{"formula": "clean (110) surface of molybdenum", "case": "surface Mo atom (bonded to 10 Mo, and to W and 2 Cl of the adsorbate; 0.1 Å above the adsorbate-free surface's top heavy atom) beside intact adsorbed WOCl4, coverage 0.89 × 10¹⁴ cm⁻²", "xc": "RPBE ΔSCF on r2SCAN+rVV10 geometries", "remark": "its lab check passed, but had no case like this; partly dissociated, with a bond stretched by over 18%; at best metastable, as a reacted form is lower", "core-level Mo 3d5/2 binding energy (from the Fermi level, calibrated to one measured line) [eV]": 227.91, "core-level Mo 3d5/2 binding-energy shift (relative to the substrate's own line) [eV]": 0.01}